DFT results

| crystal | space group | system | method | remark | result |
|---|---|---|---|---|---|
| AlB2-type TiB2 | P6/mmm | Nb_Ti defect, x_Nb = 12.5% | PBEsol | - | DOS within ~0.4 eV of E_F 0.172 states/eV per atom |
| plumboselite (Pb3SeO5) | - | In_Se defect, substitution level 1/4 | HSE06 | - | computed largest energy gap near the Fermi level 1.480 eV; computed energy separation between the highest filled and lowest empty states 1.276 eV; M_tot per cell 1 μB; maximum local spin moment 0.322 μB |
| tetragonal Pt5NiP | P4/mmm | Fe_Ni defect, substitution level 1/4 | r²SCAN | doubtful: the cells may be in different spin or electronic states, so their differences needn't come from the stated change | M_tot per cell 10.46 μB |
| monoclinic Sc5S6 | C2/m | Y_Sc defect (site 3 of 3), substitution level 1/15 | HSE06 | - | substitutional energy -0.19 eV |
| tetragonal LaYInGa | P4mm | - | optPBE-vdW | doubtful: it includes the strain energy of another functional's geometry | formation energy -0.56 eV/atom |
| trigonal ordered Ta0.5Nb0.5WSe4 | P3m1 | Mo_W defect (site 2 of 2), substitution level 1/8 | r2SCAN+rVV10 | doubtful: the cells may differ in a second way, such as a distortion that only some of them made, so their differences needn't come from the stated change | DOS within ~0.4 eV of E_F 0.353 states/eV per atom |
| tetragonal Sc5Pd4Au | P4/mmm | (101) surface plane, film 12.8 angstroms in thickness | HSE12 | doubtful: it includes the strain energy of another functional's geometry | E_surf 1.61 J m⁻² |
| monoclinic Ta2Co3Cu3 | Cm | (010) surface plane, film 9.0 angstroms in thickness | r²SCAN | doubtful: it includes the strain energy of another functional's geometry | E_surf 2.73 J m⁻² |
| monoclinic ordered In0.6Al0.4P0.8As0.2 | C2 | (100) surface plane, film 18.2 angstroms in thickness | r2SCAN+D3(BJ) | doubtful: it includes the strain energy of another functional's geometry | E_surf 1.68 J m⁻² |
| famatinite (Cu3SbS4) | - | Cd_Sb defect, substitution level 1/4 | PET-OMat-S (machine-learned potential) | - | substitutional energy -0.19 eV |
| trigonal ordered In0.625Ga0.375Te0.125Se0.875 | P3m1 | Hg_In defect (site 5 of 5), substitution level 1/15 | rVV10 | - | substitutional energy 1.15 eV |
| monoclinic Fe2Au4Pd3 | C2/m | - | BLYP | - | DOS within ~0.4 eV of E_F 0.807 states/eV per atom; spin polarisation of the electronic states near the Fermi level -65.15 %; maximum local spin moment 3.145 μB |
| VWGe4 | P4/mmm | - | PBEsol | - | DOS within ~0.2 eV of E_F 0.376 states/eV per atom; shear modulus (VRH average) 133.3 GPa; E_VRH 316.9 GPa; elastic tensor component C11 281.4 GPa; elastic tensor component C12 135.7 GPa; elastic tensor component C13 85.63 GPa |
| cubic La6In2NO | Fm-3m | Ge_In defect, substitution level 1/8 | r2SCAN+SOC | doubtful: it includes the strain energy of another functional's geometry | substitutional energy -0.03 eV |
| orthorhombic AuAl | Cmcm | Cd_Al defect, substitution level 1/12 | r2SCAN+SOC | - | DOS within ~0.4 eV of E_F 0.252 states/eV per atom |
| hexagonal SrPdSb | P-6m2 | - | TASK | - | DOS within ~0.2 eV of E_F 0.466 states/eV per atom; avg. Fermi velocity v_F 6.637 10⁵ m/s |
| hexagonal WAl5 | P6322 | Pt_Al defect (site 3 of 3), substitution level 1/30 | r2SCAN+SOC | doubtful: it includes the strain energy of another functional's geometry | substitutional energy -1.16 eV |
| BaMg2AuAg | I4mm | (100) surface, 4.5 Å film | r²SCAN | - | vacuum work function 2.86 eV |
| cubic ScCu5 | F-43m | Ti_Sc defect, substitution level 1/4 | HSE06 | - | DOS within ~0.4 eV of E_F 0.412 states/eV per atom |
| triclinic La2Cu2P3 | P-1 | C_P defect (8-fold site), substitution level 1/12 | LDA | doubtful: it includes the strain energy of another functional's geometry | substitutional energy 3.52 eV |
| rhombohedral Pt4Cu3 | R3 | neutral V_Pt defect (site 1 of 2), 28-atom simulation cell, Cu-rich chemical potentials | PET-OMat-S (machine-learned potential) | - | formation energy E_f 1.17 eV |
| rhombohedral Mg5ZnO6 | R32 | In_Zn defect, substitution level 1/4 | r2SCAN+SOC | - | substitutional energy 2.18 eV |
| orthorhombic Mn3Fe4Co2Ni | Pmmm | (110) surface plane, film 8.0 angstroms in thickness | r²SCAN | - | computed energy band gap 0.00 eV |
| triclinic HgTl4S2 | P-1 | I_S defect, substitution level 1/10 | PBEsol | doubtful | substitutional energy -0.25 eV |